Calculated properties

Compound  System  Method  Remark  Cation layer 7 effective coordination number (layers numbered from the higher-vacuum-level side)  Cation layer 8 effective coordination number (layers numbered from the higher-vacuum-level side)
unsupported 8-cation-layer HfO2 (112) slab cleaved from the tetragonal P42/nmc phase  indexed on a 3.6 × 3.6 × 5.2 Å cell, with 3 HCl taken up on each face per 36 Å² cell  r2SCAN+rVV10  not checked against measurements; it may have no barrier to the lower form; sensitive to the arrangement of H; only metastable  6.7  6.3
a free-standing (110) film of 8 cation layers cut from monoclinic (P21/c) Hf0.5Zr0.5O2  Hf and Zr in alternate planes, with 1 × (O replaced by 2 Cl) on each face per 38 Å² cell  r2SCAN+rVV10  not checked against measurements  6.7  5.8